First-principles data

## AlIr2Mg2 [Immm, no. 71], (100) slab, slab thickness = 7.8 Å
HSE06 hybrid DFT results
remark: doubtful: it includes the strain energy of another functional's geometry
surface formation energy: 1.92 J m⁻²

## Mn3Ge [I4/mmm, no. 139], neutral point defect V_{Mn} (site 2 of 2), 32-atom cell, Mn-rich growth conditions
BLYP results
remark: doubtful: it includes the strain energy of another functional's geometry
formation enthalpy: 0.37 eV

## CmCl3 [P6_3/m, no. 176], (10-10) slab, slab thickness = 12.7 Å
HSE06 hybrid DFT results
maximum local spin moment: 6.783 μ_B

## Hg3PbTe4 [P-43m, no. 215], point defect Sb_{Pb}, substitution level 1/4
HSE06 hybrid DFT results
remark: doubtful: it includes the strain energy of another functional's geometry
ΔE_sub: 1.26 eV

## SnAlAgSe4 [I-4, no. 82], point defect Cl_{Se}, substitution level 1/20
r2SCAN meta-GGA results
theoretical largest spacing between adjacent energy levels near the Fermi level: 0.521 eV
theoretical occupied-unoccupied gap: 0.521 eV
lab value: undoped SnAlAgSe4 (tetragonal): band gap = 1.85 eV

## SnSTe [P2_1/m, no. 11]
r²SCAN+rVV10 results
mean atomic volume: 28.2 A^3/atom

## AlGa5P4Sb2 [Pmm2, no. 25], point defect Si_{Sb}, substitution level 1/8
r²SCAN+D3(BJ)-ATM results
ΔE_sub: 0.70 eV

## In3P2As [Pmn2_1, no. 31], (100) slab, slab thickness = 10.5 Å
HSE06 hybrid DFT results
valence band maximum below the vacuum level: 5.48 eV

## Na3TeH [P6_3/mmc, no. 194], point defect I_{Te}, substitution level 1/6
PET-OMat-S (machine-learned potential) results
ΔE_sub: 0.58 eV

## Ni3Ru5 [P3m1, no. 156]
r2SCAN meta-GGA results
near-Fermi-level density of states (DOS, window half-width ≈ 0.2 eV): 1.132 states/eV per atom
G_VRH: 127.5 GPa
Hill Young's modulus EH: 332.6 GPa
single-crystal elastic constant C11: 480.6 GPa
single-crystal elastic constant C12: 199.0 GPa
single-crystal elastic constant C13: 173.1 GPa

## PtIr2 [Cmcm, no. 63]
r2SCAN meta-GGA results
lattice constant a: 3.864 angstrom
lattice constant b: 11.66 angstrom
c-axis length: 3.876 angstrom

## Cr2AgScO8 [I-4m2, no. 119], point defect Nb_{Cr} (site 2 of 2), substitution level 1/6
r2SCAN meta-GGA results
lattice constant a: 6.938 angstrom
c-axis length: 6.217 angstrom
average nearest-neighbor distance at the 4-coordinate dopant site: 1.848 angstrom
lattice volume change on a per-atom basis: 1.103 %

## YZrAs [I4/mmm], (100) surface, 4.0 Å film
r2SCAN meta-GGA results
mean nearest-neighbour distance: 2.842 angstrom
film thickness measured between the outermost atomic centers: 2.722 angstrom
min. internuclear distance: 2.832 angstrom

## Ga3InAg3 [P6_3/mmc, no. 194], (0001) slab, slab thickness = 11.9 Å
SG4 results
remark: doubtful: it includes the strain energy of another functional's geometry
surface formation energy: 0.64 J m⁻²

## Ca2SnO4 [Pbam], Pt substituting for Sn, 1 in 4
DFT-LDA results
remark: doubtful: it includes the strain energy of another functional's geometry
ΔE_sub: 3.20 eV

## Al2GaAs3 [Pm, no. 6]
GGA-PBEsol results
E_f: -0.39 eV per atom

## Al4CoY2Ge2 [I4/mmm, no. 139], (101) slab, slab thickness = 8.0 Å
vdW-DF-C09 results
E_vac − EF: 3.70 eV

## LiNa4I5 [Immm, no. 71], (100) slab, slab thickness = 8.9 Å
r2SCAN meta-GGA results
theoretical energy band gap: 4.05 eV

## GaHg2AgSe4 [I-42m, no. 121]
DFT-LDA results
theoretical energy band gap: 0.00 eV

## MoNiAs [P-62m]
GGA-PBEsol results
remark: without LO-TO splitting
maximum zone-center phonon frequency (no LO-TO splitting): 303 cm⁻¹

## InCdSbS [R3m, no. 160], (11-20) slab, slab thickness = 4.4 Å
r2SCAN meta-GGA results
mean nearest-neighbour distance: 2.560 angstrom
film thickness measured between the outermost atomic centers: 3.299 angstrom
min. internuclear distance: 2.487 angstrom

## Ga2V [Fddd, no. 70]
MACE-MPA-0 (machine-learned potential) results
mean atomic volume: 17.0 A^3/atom

## NiPt4La [P-31m, no. 162], point defect Ga_{Pt} (6-fold site), substitution level 1/24
r2SCAN meta-GGA results
ΔE_sub: -0.39 eV

## CuAuSi [F-43m, no. 216], (110) slab, slab thickness = 4.0 Å
SevenNet-0 (machine-learned potential) results
surface formation energy: 0.65 J m⁻²

## YB2C [Pbam, no. 55]
PET-OMat-S (machine-learned potential) results
G_VRH: 141.4 GPa
Hill Young's modulus EH: 334.1 GPa
ν (Hill average): 0.182
longitudinal wave velocity of the polycrystalline aggregate: 8.752 km/s
shear sound speed (polycrystalline): 5.459 km/s
θD^el: 812.1 K

## C3Sn3Si2 [Cm, no. 8]
HSE06 hybrid DFT results
remark: doubtful: it includes the strain energy of another functional's geometry
E_f: 0.62 eV per atom

## Zn4Y3Sr [P4/mmm, no. 123], point defect Ba_{Sr}, substitution level 1/4
HSE06 hybrid DFT results
near-Fermi-level density of states (DOS, window half-width ≈ 0.4 eV): 0.618 states/eV per atom

## titanium orthosilicate [P6_3mc, no. 186]
GGA-PBEsol results
remark: without LO-TO splitting
maximum zone-center phonon frequency (no LO-TO splitting): 1129 cm⁻¹

## W5Mo2 [R-3m], neutral W vacancy (next to 4 Mo and 4 W), 28-atom cell, W-rich
PET-OMat-S (machine-learned potential) results
formation enthalpy: 3.13 eV

## CuNi2PdSc4 [R-3m, no. 166], point defect Zn_{Pd}, substitution level 1/4
PET-OMAD-S (machine-learned potential) results
ΔE_sub: 0.99 eV

## InSnRbCl6 [P312, no. 149], (11-20) slab, slab thickness = 14.1 Å
MS1 results
remark: doubtful: it includes the strain energy of another functional's geometry
surface formation energy: 0.09 J m⁻²

## Y6GaSn2 [P-62m], (10-10) surface, 21.3 Å film
r2SCAN meta-GGA results
near-Fermi-level density of states (DOS, window half-width ≈ 0.2 eV): 1.290 states/eV per atom